- tetragonal V₅Pt₄Ni(101) surface [#123], 7.9 Å film: DFT (r2SCAN) E_vac − EF 4.53 eV
- tetragonal LiAgMoO₄ [#82]: DFT (PBEsol) electron effective mass m* 0.91 m_e
- rhombohedral CuInSn(11-20) surface [#166], 6.7 Å film: MS0 density of states within about 0.2 eV of the Fermi energy 0.492 states/eV per atom
- monoclinic In₂Al₂PSb₃ [#6], Ge dopant on a Sb site (GeSb) (site 1 of 3), 1 in 12: DFT (PBEsol) (remark: doubtful) substitutional energy 0.34 eV
- orthorhombic Hf₃MnN [#63]: DFT (PBEsol) elastic Debye temperature θD 326.1 K
- cubic UW₃N₈ [#221]: DFT (r2SCAN) (remark: doubtful: the cell and its end members may not have kept one structure) mixing energy relative to UN₂ and WN₂ in the Fm-3m structure 54.59 meV atom⁻¹
- tetragonal MgIrGe [#129]: HSE12 computed electronic band gap 0.00 eV
- La2NSeF [C2/m]: HISS computed minimum direct band gap 3.637 eV
- CrGa2AlO6 [R3], neutral Al-on-Cr antisite, 40-atom cell: r2SCAN+rVV10 total spin magnetic moment of the cell 9 μB, largest single-site spin moment (m_max) 2.556 μB
- tetragonal CdHg₂S₃(100) surface [#119], 4.1 Å film: DFT (PBEsol) specific surface energy 0.25 J m-2
- monoclinic Pb₄SnSe₂Te₃ [#8], neutral Te vacancy (VTe) (next to 5 Pb and 1 Sn), 30-atom cell: hybrid DFT (HSE06) computed widest band gap in the vicinity of the Fermi level 0.632 eV, computed E_LUMO − E_HOMO 0.632 eV
- hexagonal Ni₃Sn, Lu dopant on a Sn site (LuSn), 1 in 6: hybrid DFT (HSE06) substitutional energy -0.42 eV
- tetragonal Mg₅Zn₄Al₄ [#87]: hybrid DFT (HSE06) (remark: doubtful: it includes the strain energy of another functional's geometry) enthalpy of formation -0.01 eV per atom
- CdHg3ZnSe5 [Imm2], (010) surface, 8.5 Å film: SG4 (remark: doubtful: it includes the strain energy of another functional's geometry) specific surface energy 0.20 J m-2
- monoclinic VSnS₂Se₂ [#8]: r2SCAN+D3(BJ) a-axis lattice constant 13.32 angstrom, b-axis length 3.541 angstrom, lattice parameter c 6.395 angstrom
- hexagonal LaAl₃Ge₂ [#194], Si dopant on an Al site (SiAl) (7-fold site), 1 in 18: hybrid DFT (HSE06) density of states within about 0.4 eV of the Fermi energy 0.365 states/eV per atom